Simulation summary

cubic BN, magnesium replacing boron neighboring a hydrogen interstitial defect (Mg_{B}–H_{i}), q = -2, point group Cs
functional: r²SCAN
length of the defect's H-B bond: 1.159 angstrom
net μ_spin: 0 μ_B